We ran harmonic transition-state theory on rev-vdW-DF2 on SiH4* → SiH3* + H* on Si-terminated tetragonal WSi2(112) with 7.2 preadsorbed Si atoms/nm² (slab area 1.24 × 10⁻¹⁴ cm² per cell) (remark: this method missed its lab check on clean surfaces' barriers) and found that its log10 kf(200 °C) in s⁻¹ is 3.8, its log10 kf(300 °C) in s⁻¹ is 5.0, its log10 kf(400 °C) in s⁻¹ is 5.9 and its log10 of the reactive sticking coefficient at 300 °C is -6.6.

We ran r2SCAN on PBEsol geometries on randomly placed Al atoms on Si sites in NiSi (space group Pnma) (6.2 per 100 lattice sites, or 12% of the Si sites) and found that its density of states at the Fermi level is 0.23 states/(eV atom).